Simulation summary

We ran HSE06 on a magnesium-for-scandium substitution (MgSc) in ScWN$_{3}$ in P2$_{1}$/m (remark: further charges may be stable) and found that its ε(−1/0) − E$_{v}$ is 0.41 eV and its E$_{c}$ − ε(−1/0) is 2.18 eV.

We ran r2SCAN on the LiCa$_{2}$C$_{3}$H (201) surface in P4/mbm (half a layer of H termination above C) and found that its surface energy γ is 1.04 J m⁻².

When a self-trapped electron in Cs5Nb2S4Cl9 in Immm is calculated with r²SCAN+rVV10, the trapping energy E$_{trap}$ is 0.69 eV, the energy level below the conduction band minimum is 2.04 eV, the structural distortion energy ΔE$_{dist}$ is 1.35 eV and the hopping barrier is 0.40 eV.

When a sulfur-for-fluorine substitution (SF) in PtF$_{4}$ in Fdd2 (16b (0.12, 0.09, 0.26)) is calculated with r²SCAN with HSE06 band edges, the number of unpaired electrons per defect of charge +1 is 0.00 and the number of unpaired electrons per defect of charge 0 is 1.

We ran r2SCAN on YAg3P2S8 in C2/c and found that its formation energy from the elements is -0.68 eV atom⁻¹.

When a fluorine-for-oxygen substitution (FO) in YMo$_{2}$SbO$_{9}$ in C2/c (frac. coords [0.08, 0.01, 0.9], Wyckoff symbol 8f) is calculated with r²SCAN with HSE06 band edges, the ZPL for capture of a valence-band hole (initial charge state 0) is 2.67 eV, the Franck–Condon shift for hole capture at charge 0 is 0.91 eV, the average phonon energy ⟨ħω⟩ for hole trapping at a defect of charge 0 is 76 meV, the lower bound on the Huang–Rhys factor S for hole capture in charge state 0 is 11.9, the classical barrier for nonradiative hole capture in charge state 0 is 0.85 eV and the PL peak position for radiative hole capture by the 0 charge state is 1.75 eV.

When chlorine hopping between interstitial positions in wurtzite GaN (+1 charge state) is calculated with RPA+ on HSE06's orbitals (remark: this method missed its lab check), the migration energy E$_{m}$ for 3D transport is 1.15 eV.

We ran r2SCAN on a dilute Sn solute in WFe2 in P63/mmc (remark: it replaces W) and found that its dissolution enthalpy under solute-saturated conditions is 0.21 eV and its solute misfit volume is 3.8 Å³ per solute atom.

When NbBi in Pmma is calculated with r²SCAN+rVV10, the bulk layer spacing d is 7.79 Å and the minimum interatomic separation between neighbouring layers is 3.60 Å.

When the La$_{2}$MgO$_{4}$ (001) surface in I4/mmm (O termination above La, from the bulk band edges) is calculated with r2SCAN, the conduction band minimum below the vacuum level is 1.96 eV.

We ran HSE06 on the complex formed by a magnesium-for-hafnium substitution and a magnesium-for-hafnium substitution (MgHf–MgHf) in monoclinic HfO$_{2}$ in P2$_{1}$/c and found that its pairing energy (energy released on pairing) for Mg$_{Hf}^{-2}$ + Mg$_{Hf}^{0}$ → (Mg$_{Hf}$–Mg$_{Hf}$)$^{-2}$ is 0.67 eV.

We ran r2SCAN on the Tm$_{2}$Mo$_{3}$Si$_{4}$ (010) surface in P2$_{1}$/c (TmMo termination above Si) and found that its isotropic surface stress f (tensile positive) is 2.0 N/m.

We ran r2SCAN on the Zn$_{2}$TiO$_{4}$ (110) surface in Imma (half a layer of Zn termination above ZnTiO$_{4}$, from the bulk band edges) and found that its E$_{vac}$ − E$_{VBM}$ is 5.96 eV.

We ran DD-RSH-CAM on interstitial H in Mg2ZnTe3 in Cc and found that its ε(−1/+1) − E$_{v}$ is 1.56 eV and its E$_{c}$ − ε(−1/+1) is 1.98 eV.

We ran r2SCAN on the LaMnIrGe$_{2}$ (103) surface in I$\bar{4}$m2 (half a layer of Mn termination above Ir) and found that its work function is 3.54 eV.

We ran HSE06 on the BaSrMgSbP (010) surface in Cmc2$_{1}$ (Ba termination above P, from the bulk band edges) and found that its conduction band minimum below the vacuum level is 1.09 eV.

We ran r²SCAN with HSE06 band edges on interstitial Al in GaAl7N8 in Cm (in the growth that favours it most) and found that its defect formation energy ΔH$_{D}$,q (q = -3, E$_{F}$ = E$_{V}$) is 26.50 eV.

We ran r²SCAN+rVV10 with HSE06 band edges on an iron-for-lithium substitution (FeLi) in LiBaAs in P$\bar{6}$m2 and found that its number of unpaired electrons per defect of charge +1 is 4 and its number of unpaired electrons per defect of charge 0 is 3.

We ran HSE06 on the complex formed by an indium-for-gallium substitution and a sulfur-for-oxygen substitution (InGa–SO) in beta-Ga$_{2}$O$_{3}$ in C2/m and found that its metastable ε(+2/+3) − E$_{v}$ is 0.45 eV, its metastable E$_{c}$ − ε(+2/+3) is 3.74 eV, its metastable ε(+1/+2) − E$_{v}$ is 2.03 eV, its metastable E$_{c}$ − ε(+1/+2) is 2.15 eV, its metastable ε(0/+1) − E$_{v}$ is 1.13 eV and its metastable E$_{c}$ − ε(0/+1) is 3.05 eV.

We ran r2SCAN on YbFe2Ge2 in I4/mmm and found that its total DOS at the Fermi energy calculated with SOC is 1.44 per eV per atom.

We ran r2SCAN on the DyZn$_{12}$ (100) surface in I4/mmm (half a layer of Zn termination above DyZn$_{4}$) and found that its work function is 4.31 eV.

When an excess electron self-trapped as a small polaron in AlGeP in P3m1 is calculated with r2SCAN (remark: no self-trapped carrier was found), the trapping energy E$_{trap}$ is 0.00 eV.

We ran r2SCAN on the TaWB (010) surface in Cmcm (B termination above Ta) and found that its work function is 5.08 eV.

We ran DD-RSH-CAM on an oxygen vacancy (VO) in Bi$_{3}$O$_{2}$S$_{3}$ in I4/mmm and found that its ε(+1/+2) − E$_{v}$ is 0.77 eV, its E$_{c}$ − ε(+1/+2) is 0.00 eV, its ε(0/+1) − E$_{v}$ is 0.77 eV and its E$_{c}$ − ε(0/+1) is 0.00 eV.